According to MACE-MPA-0 (machine-learned potential), Co5Al4Ge (space group P4/mmm, tetragonal) has a lowest ω_opt(Γ) (< 0 if imaginary) of 92.97 cm⁻¹.